At the r²SCAN+rVV10 level, double perovskite Cs2NaYCl6 shows a mean onsite force constant of the cesium atoms of 19 N/m, a mean onsite force constant of the sodium atoms of 46 N/m, a mean onsite force constant of the yttrium atoms of 182 N/m and a mean onsite force constant of the chlorine atoms of 55 N/m.

At the r²SCAN with spin–orbit coupling level, electrons in tetragonal BaZrO3 (I4/mcm) shows a thermoelectric power (TEP) at 600 K with doping of 1e+18 per cubic centimetre of -634 μV/K, a thermoelectric power (TEP) at 600 K with doping of 1e+19 per cubic centimetre of -437 μV/K, a thermoelectric power (TEP) at 600 K with doping of 1e+20 per cubic centimetre of -248 μV/K and a thermoelectric power (TEP) at 600 K with doping of 1e+21 per cubic centimetre of -98 μV/K.

At the r²SCAN and r²SCAN+rVV10 level, tetragonal Ca4P2Te (I-42d) (remark: signs depend on the cell's orientation) shows an EO coefficient r41 of -1.31 pm/V and an EO coefficient r63 of -1.15 pm/V.

At the DFT (r2SCAN) level, orthorhombic LaCuO3 (Ama2) (T = 300 K) shows a phonon frequency at which cumulative κ_lat reaches 50% of the total of 55 cm⁻¹ and a phonon frequency at which cumulative κ_lat reaches 90% of the total of 139 cm⁻¹.

At the DFT (r2SCAN) level, tetragonal MoP (I4_1md) shows a centroid of the Mo-projected phonon DOS of 206 cm⁻¹ and a centroid of the P-projected phonon DOS of 346 cm⁻¹.

According to DFT (r2SCAN), tetragonal Zn3Ga2Cr12S24 (I-4m2) (T = 300 K) has a median phonon mean free path for heat conduction of 240 nm, a median phonon group velocity (heat-carrying modes) of 3.3 km s⁻¹ and a median lifetime of the phonons responsible for heat conduction of 52 ps.

At the DFT (r2SCAN) level, monoclinic K2ZrF6 (C2/c) (remark: without LO-TO splitting) shows a top zone-centre optical mode of 538 cm⁻¹.

At the PBEsol with spin–orbit coupling level, tetragonal ordered Ta2W0.5Mo0.5 (P4/mmm) shows a plasma frequency of 6.7 eV, a ⟨v_F²⟩^(1/2) of 0.55 ×10⁶ m/s, a logarithmic moment ω_ln of the Eliashberg function of 14 meV, a λ-weighted rms phonon frequency √⟨ω²⟩ of 17 meV, a product λ⟨ω²⟩ of electron-phonon coupling strength and mean-square phonon energy of 160 meV² and an energy below which phonons contribute 50% of the EPC constant λ of 16 meV.

At the r²SCAN+rVV10 level, rhombohedral RhTe6Br3 (R-3c) shows a lattice vibrational free energy at 50 K of 19 meV per atom, a lattice vibrational free energy at 100 K of 12 meV per atom, a lattice vibrational free energy at 200 K of -17 meV per atom, a lattice vibrational free energy at 298 K of -57 meV per atom, a lattice vibrational free energy at 600 K of -226 meV per atom and a lattice vibrational free energy at 1000 K of -509 meV per atom.

According to r²SCAN+rVV10 and HSE06, orthorhombic Ba2MnSe3 (Pnma) has a ν of the strongest IR band of 126 cm⁻¹, an intensity of the strongest IR band of 202 km/mol, a total IR intensity of 1079 km/mol and an ω_LO,max of 237 cm⁻¹.

At the r²SCAN+rVV10 level, tetragonal Ag6TaVS8 (P-4m2) (T = 300 K) shows an a-axis lattice thermal conductivity of a single 100 nm grain of 0.81 W/mK, a phonon thermal conductivity in the b direction inside one 100 nm grain of 0.81 W/mK and an intragranular κ_lat along the c axis (grain size 100 nm) of 0.90 W/mK.

At the r²SCAN+rVV10 level, orthorhombic CoC4N2H4Cl2 (Cmmm) (remark: has imaginary modes) shows a maximum imaginary frequency in the phonon spectrum (given as negative) of -48 cm⁻¹ and a phonon cut-off frequency ν_max of 3244 cm⁻¹.

According to HSE06 with spin–orbit coupling, electrons in tetragonal K2PtCl4 (P4/mmm) has a maximum PF/τ at 300 K of 7.0 ×10¹⁰ W/(m K² s), a maximum PF/τ at 600 K of 20 ×10¹⁰ W/(m K² s) and a maximum PF/τ at 900 K of 30 ×10¹⁰ W/(m K² s).

At the r²SCAN+rVV10 level, orthorhombic BaLaCuS3 (Pnma) (T = 600 K) shows a lattice thermal conductivity of 0.97 W/mK, a lattice contribution to thermal conductivity in the isotopically pure limit of 0.97 W/mK, a κ_lat (grain size 100 nm) of 0.87 W/mK, a lattice thermal diffusivity of 0.59 mm²/s, a constant-volume volumetric heat capacity ρc_v of 1.65 MJ/(m³ K) and a heat-capacity-weighted anharmonic linewidth-to-frequency ratio in percent of 6.9.

According to DFT (r2SCAN), tetragonal HfNi2Si2 (I4/mmm) has a resistivity temperature coefficient α at 300 K of 0.38 % per K, an electrical resistivity at 77 K of 1.8 μΩ-cm, a 300 K resistivity of a 8 nm line along the most conductive of the three axes of 16 μΩ-cm, a 300 K current-weighted mean free path of conduction electrons of 8.8 nm, a τ_Drude (300 K) of 13 fs and a Wiedemann–Franz electronic thermal conductivity at 300 K of 61 W/mK.

At the r²SCAN+rVV10 level, orthorhombic TaO2I (Cmcm) (T = 300 K) shows a third-order anharmonic force in classically sampled thermal configurations as a percent of the harmonic force of 14, a four-phonon percentage of the total scattering rate of heat-carrying phonons of 12 and a percentage contribution of tunneling to thermal conductivity of 1.